Computed values

According to r²SCAN, PrGaO3 (Pnma) has a formation energy of -2.9 eV per atom.
According to r2SCAN+rVV10, Li5Pt2 (P4/mbm) has a density of 6.77 g/cm³, an energy above competing phases of 14 meV/atom, a cohesive energy of 3.34 eV/atom and a states at Fermi level of 0.26 per eV per atom.
According to DFT-LDA, Cs2KAlCl6 (Fm-3m) has a depth of absorption at 30.4 nm by TDDFT of 117.8 nm, a depth of absorption at 58.4 nm by TDDFT of 12.2 nm, a reflectance at 30.4 nm by TDDFT of 0.45 %, a reflectance at 58.4 nm by TDDFT of 8.0 % and a depth of absorption at 30.4 nm over that at 58.4 nm of 9.7.
According to r²SCAN, Li2Al5F (I-4m2) has a density of 2.34 g/cm³, an energy above competing phases of 84 meV/atom, a cohesive energy of 3.51 eV/atom and a states at Fermi level of 0.20 per eV per atom.